Computed values

- CO2 (space group P6222): GLLB-SC (remark: doubtful) orientationally averaged effective hole mass (harmonic average) 1.782 m0
- CdMg7S6Se2 (space group P3m1): PBEsol+D3(BJ) orientationally averaged effective hole mass (harmonic average) 0.646 m0
- InAl4P2As3 (space group Imm2): DFT-PBEsol orientationally averaged effective hole mass (harmonic average) 0.370 m0
- K2O9Ti4 (space group C2/m), -2.4% uniaxial strain along [010]: DFT-r2SCAN (remark: doubtful) orientationally averaged effective hole mass (harmonic average) 5.909 m0
- BaIn2O4 (space group R-3m), +3.6% shear strain between [1-100] and [11-20]: rev-vdW-DF2 (remark: doubtful) orientationally averaged effective hole mass (harmonic average) 2.660 m0
- O2Si (space group P21/c): DFT-r2SCAN orientationally averaged effective hole mass (harmonic average) 3.303 m0
- Xe (space group P63/mmc), at 3 GPa: r²SCAN+D3(BJ)-ATM+SOC orientationally averaged effective hole mass (harmonic average) 0.854 m0
- KLaO6Sn2 (space group P4/mmm), -1.2% uniaxial strain along [100]: DFT-PBEsol (remark: doubtful) orientationally averaged effective hole mass (harmonic average) 1.972 m0
- AgO4VZn (space group I-4): MS-B86bl (remark: doubtful) orientationally averaged effective hole mass (harmonic average) 6.233 m0
- S (space group P3221), at 1 GPa: PBEsol+D3(BJ) orientationally averaged effective hole mass (harmonic average) 1.523 m0
- ordered Ba0.5Sr0.5In2O4 (space group Pm), at 4 GPa: DFT-r2SCAN orientationally averaged effective hole mass (harmonic average) 1.442 m0
- Pb4Hf3O10 (space group I4/mmm): mTASK orientationally averaged effective hole mass (harmonic average) 0.681 m0
- KN2Nb (space group Fd-3m): DFT-r2SCAN (remark: doubtful) orientationally averaged effective hole mass (harmonic average) 0.524 m0
- Cd2HfTiO6 (space group R3): DFT-HSE06 (remark: doubtful) orientationally averaged effective hole mass (harmonic average) 1.265 m0
- Mg2O8SrTa2 (space group R3m): DFT-r2SCAN (remark: doubtful) orientationally averaged effective hole mass (harmonic average) 2.430 m0
- NO3Sr2Ta (space group Immm): DFT-r2SCAN (remark: doubtful) orientationally averaged effective hole mass (harmonic average) 0.362 m0